Calculations on the (11-1) surface of CuAlTeSe in Cc (ending in Cu over Se and Cu, from the bulk band edges) with r2SCAN meta-GGA yield an ionization potential of 5.04 eV. With r2SCAN meta-GGA, we obtain for the (1 0 0) surface plane of CoV2S4 (cobalt vanadium sulfide) in C2/m (terminated by Co over S and, on the other side, terminated by S over S and V) a mean surface energy of 0.85 J/m² and a mean tensile surface stress averaged over directions of 0.2 N/m.